Crystal & Symmetry & System & Method & Remark & Result \\
\hline
PtIrNiSi3 & Pm & - & GAM & - & density of states within about 0.4 eV of the Fermi energy 0.221 states/eV per atom \\
Mn4CoNi7Al4 & P-43m & - & r²SCAN & - & density of states within about 0.4 eV of the Fermi energy 0.441 states/eV per atom; spin polarization near the Fermi level -27.67 %; largest single-site spin moment (m_max) 3.644 Bohr magnetons \\
Pd2AuTl & P42/mmc & at a pressure of 2 GPa & LDA & - & density of states within about 0.4 eV of the Fermi energy 0.373 states/eV per atom \\
NbSi2C3 & P3m1 & at a pressure of 6 GPa & GGA-PBEsol & - & density of states within about 0.4 eV of the Fermi energy 0.233 states/eV per atom \\
CuSc4MnSe8 & R3m & - & HSE & - & density of states within about 0.4 eV of the Fermi energy 0.140 states/eV per atom; spin polarization near the Fermi level 94.38 %; largest single-site spin moment (m_max) 4.390 Bohr magnetons \\
TaW3Se8 & Pmm2 & (010) biaxial strain, ε = +1.6% & optB88-vdW & - & density of states within about 0.4 eV of the Fermi energy 0.287 states/eV per atom \\
parkerite-type Pd3Bi2Se2 & - & - & vdW-DF & - & density of states within about 0.4 eV of the Fermi energy 0.383 states/eV per atom \\
AgAuCu3In & P-3m1 & P-3m1 ordering, 0% unlike pairs & r²SCAN+D3(BJ)-ATM+SOC & - & density of states within about 0.4 eV of the Fermi energy 0.284 states/eV per atom; energy relative to the P3m1 ordering 24.47 meV atom⁻¹ \\
MnCr6Al5 & Cmmm & - & GGA-PBEsol & doubtful & density of states within about 0.4 eV of the Fermi energy 0.749 states/eV per atom; spin polarization near the Fermi level -33.98 %; largest single-site spin moment (m_max) 2.302 Bohr magnetons \\
Ag2Sn3Pb & Pn-3m & at the lattice parameters of Cu2Sn3Pb & LDA (VWN) & doubtful & density of states within about 0.4 eV of the Fermi energy 0.533 states/eV per atom \\
TiSn3S4Te4 & C2 & - & SCAN & - & density of states within about 0.4 eV of the Fermi energy 0.354 states/eV per atom \\
Rh2Cu4Al9 & P-3m1 & - & r²SCAN & - & density of states within about 0.4 eV of the Fermi energy 0.190 states/eV per atom \\
CrPt5P & P4/mmm & spins antiparallel between neighbouring (001) planes & LDA & - & density of states within about 0.4 eV of the Fermi energy 0.798 states/eV per atom; largest single-site spin moment (m_max) 2.876 Bohr magnetons \\
Pt3Rh2CuAl6 & Cmmm & - & r²SCAN & - & density of states within about 0.4 eV of the Fermi energy 0.287 states/eV per atom \\
Mn2Zn5Ga & Pbam & - & GGA-PBEsol & - & density of states within about 0.4 eV of the Fermi energy 0.462 states/eV per atom; spin polarization near the Fermi level -9.10 %; G_VRH 62.33 GPa; isotropic Young's modulus in the Voigt–Reuss–Hill (VRH) scheme 157.7 GPa; largest single-site spin moment (m_max) 2.716 Bohr magnetons; ν_VRH 0.265 \\
TiNb2WCo2 & I4mm & +1.5% biaxial strain in the (001) plane & HSE & - & density of states within about 0.4 eV of the Fermi energy 0.710 states/eV per atom; E(ε) − E(0) 9.506 meV atom⁻¹; mean biaxial stress (tension positive) 6.788 GPa \\
Ba5V5O14 & P-3m1 & (0001) biaxial strain, ε = +1.5% & r²SCAN & - & density of states within about 0.4 eV of the Fermi energy 0.269 states/eV per atom; spin polarization near the Fermi level 96.27 %; largest single-site spin moment (m_max) 2.041 Bohr magnetons \\
Cu4AlInS6 & Cm & +2% [001] uniaxial strain, lateral dimensions fixed & HLE17 & - & density of states within about 0.4 eV of the Fermi energy 0.589 states/eV per atom \\
L12 ScPd3 & Pm-3m & - & r²SCAN+SOC & - & density of states within about 0.4 eV of the Fermi energy 0.642 states/eV per atom \\
cadmium silicon arsenide & Cm & - & LDA & - & density of states within about 0.4 eV of the Fermi energy 0.285 states/eV per atom \\
ZrCrAs & Pnma & - & LDA & - & density of states within about 0.4 eV of the Fermi energy 0.812 states/eV per atom; largest single-site spin moment (m_max) 1.911 Bohr magnetons \\
RbK2P & Pm-3m & - & r²SCAN & - & density of states within about 0.4 eV of the Fermi energy 0.447 states/eV per atom; energy relative to the Fm-3m ordering 230.4 meV atom⁻¹ \\
Sc8AsP3S4 & R-3m & - & vdW-DF-cx & - & density of states within about 0.4 eV of the Fermi energy 0.382 states/eV per atom \\
Mo10B4AsP & I422 & -2% uniaxial strain along [100] & r²SCAN & - & density of states within about 0.4 eV of the Fermi energy 0.618 states/eV per atom; E(ε) − E(0) 5.298 meV atom⁻¹; axial stress under uniaxial loading (tensile positive) -6.866 GPa \\